We ran DFT (PBEsol) on HgMg5S3Se3 (P3m1) and found that its atomic volume is 24.8 Å3/atom.